ZrNi4Zn (F-43m, No. 216); r2SCAN; average second-order on-site IFC of Zr atoms 148 N/m; average second-order on-site IFC of Ni atoms 171 N/m; average second-order on-site IFC of Zn atoms 74 N/m
K3SbS4 (Cmc21), electrons; r2SCAN with spin–orbit coupling; maximum PF/τ at room temperature 5.9 ×10¹⁰ W/(m K² s); maximum PF/τ at 600 K 9.0 ×10¹⁰ W/(m K² s); maximum PF/τ at 900 K 8.2 ×10¹⁰ W/(m K² s)